Simulation summary

rev-vdW-DF2 gives SiF4 on the Si-precovered (7.3 atoms nm⁻²), Si-terminated tetragonal MoSi2(112) surface (in-plane cell area 1.24 nm²) (remark: this method missed its lab check on clean surfaces; the search may have missed a lower arrangement of the layer) an adsorption energy (negative if bound) of -0.26 eV and a change in adsorption energy from the clean surface (positive if weaker) of -0.04 eV.